Simulation summary

At the DFT (LDA) level, BaCuSbSe3 (P21/m) (remark: doubtful: it includes the strain energy of another functional's geometry) shows an energy of formation of -0.84 eV per atom.